{"formula": "I4mm Pb2ZrTiO6(110) [perovskite (100)] on P-4m2 AlGaAs2(001) [zincblende (100)]", "xc": "r2SCAN+rVV10", "work of separation [J/m²]": 1.25, "shortest distance across [Å]": 1.88, "interface dipole [eV]": -1.23}
{"formula": "manganese dioxide (100) [P4₂/mnm] on top of magnesium antimonide (101̄1) [P3̄m1]", "xc": "r2SCAN+rVV10", "work of separation [J/m²]": 1.90, "shortest distance across [Å]": 1.88, "interface dipole [eV]": 3.48}